zircon-type ScPO₄, (110) surface, 9.3 Å thick film
functional: DFT-PBEsol
surface energy: 0.89 J/m²

HfGeTe₄ [Cmc2₁], (110) surface, 7.7 Å thick film
functional: DFT-PBE
surface energy: 0.49 J/m²